DFT results

trigonal Ba3Ti2NbO9 (space group P-3m1) was studied in SevenNet-l3i5 (machine-learned potential), where its transverse speed of sound in a polycrystal equals 3.668 km/s and its elastic Debye temperature equals 508.8 K.

Within PBE, In3GaSb4 (space group P-43m) (remark: doubtful) is found to have a transverse speed of sound in a polycrystal of 1.662 km/s and an elastic Debye temperature of 169.9 K.

Within PET-MAD-S 1.6 (machine-learned potential), cubic ordered Cs0.25K0.75Cl (space group Pm-3m) is found to have a transverse speed of sound in a polycrystal of 2.037 km/s and an elastic Debye temperature of 206.2 K.

Within SevenNet-0 (machine-learned potential), orthorhombic MgGeAsP (space group I212121) is found to have a transverse speed of sound in a polycrystal of 2.306 km/s and an elastic Debye temperature of 267.8 K.

Within PBEsol, cubic ordered Al0.75In0.25N (space group P-43m) is found to have a transverse speed of sound in a polycrystal of 4.620 km/s and an elastic Debye temperature of 677.0 K.

MgSc3Ag4 (space group Im-3m) was studied in PET-MAD-S 1.6 (machine-learned potential), where its transverse speed of sound in a polycrystal equals 2.182 km/s and its elastic Debye temperature equals 269.3 K.

Within PET-MAD-S 1.6 (machine-learned potential), cubic Ru3RhAl4 (space group Im-3m) is found to have a transverse speed of sound in a polycrystal of 3.772 km/s and an elastic Debye temperature of 527.5 K.

Within GFN1-xTB (tight binding), cubic SiC7 (space group P-43m) is found to have a transverse speed of sound in a polycrystal of 9.191 km/s and an elastic Debye temperature of 1584 K.

Within r2SCAN+rVV10, Nb6PtAu (space group Pm-3) is found to have a transverse speed of sound in a polycrystal of 2.759 km/s and an elastic Debye temperature of 353.5 K.

Within SevenNet-0 (machine-learned potential), trigonal SrBaPbF6 (space group P3m1) is found to have a transverse speed of sound in a polycrystal of 2.195 km/s and an elastic Debye temperature of 276.7 K.

zinc-blende gallium antimonide (space group F-43m) was studied in PBE, where its transverse speed of sound in a polycrystal equals 2.333 km/s and its elastic Debye temperature equals 247.7 K. In experiments on GaSb (F-43m), the transverse speed of sound is 2.52 km/s and the Debye temperature is 266 K (zincblende, 300 K).

Within PBEsol, tetragonal ordered Na0.5Li0.5Cl (space group P4/mmm) is found to have a transverse speed of sound in a polycrystal of 2.909 km/s and an elastic Debye temperature of 357.3 K.